| Compound | Space group | System | Method | Result |
|---|---|---|---|---|
| cubic AcCoO3 | Pm-3m | double counting: following, kelvin: 600 | PBEsol+DMFT at 600 K | relative DMFT spectral weight of the magnetic ions at the poorer gap edge (taken as 0 for no gap or a gap set by a wide band) 0.0 % |
| Na3PO4 | P-421c | - | the RPA on the volume (on PBEsol's orbitals) | RPA atomic volume 12.11 Å3/atom |